Within r²SCAN, CrSeS (space group Imma) is found to have a largest atomic moment of 2.56 μB, a magnetisation of 0.44 T, a size of the spin polarisation at Fermi level of 62 % and a lead of parallel spins over the best other order of 42 meV per magnetic atom.
WCo2Zn (space group Fm-3m) was studied in r²SCAN, where its largest atomic moment equals 1.13 μB, its magnetisation equals 0.47 T, its size of the spin polarisation at Fermi level equals 94 % and its lead of parallel spins over the best other order equals 97 meV per magnetic atom.
ScMn5Ga7 (space group Imm2) was studied in r²SCAN (remark: the magnetic order is undecided), where its largest atomic moment equals 3.52 μB, its magnetisation equals 0.00 T, its size of the spin polarisation at Fermi level equals 0.00 % and its lead of parallel spins over the best other order equals -55 meV per magnetic atom.
Ce6SiO12 (space group R-3) was studied in r²SCAN (remark: the magnetic order is undecided), where its largest atomic moment equals 0.63 μB, its magnetisation equals 0.17 T, its size of the spin polarisation at Fermi level equals 100 % and its lead of parallel spins over the best other order equals 4 meV per magnetic atom.